Computed values

We ran r2SCAN+rVV10 on NiAuBe (P4mm) and found that its magnetic moment per atom is 0.0 μB per atom. When Ru2PoTe3 (R-3) is calculated with r2SCAN+rVV10, the magnetic moment per atom is 0.0 μB per atom. When La2NiO3F2 (C2/c) is calculated with r2SCAN+U, the magnetic moment per atom is 0.0 μB per atom. When BeGaAsTe (Pmn2_1) is calculated with r2SCAN+rVV10, the magnetic moment per atom is 0.0 μB per atom. We ran r2SCAN+rVV10 on CdSe2 (Pbca) and found that its magnetic moment per atom is 0.0 μB per atom. We ran r²SCAN on BaPbBi4PdTiSi12O36 (P312) and found that its magnetic moment per atom is 0.0 μB per atom. When W3Te2S4 (C2/c) is calculated with r2SCAN+rVV10, the magnetic moment per atom is 0.0 μB per atom. We ran r2SCAN+rVV10 on Na2Zn7Sn2As8 (Pm) and found that its magnetic moment per atom is 0.0 μB per atom.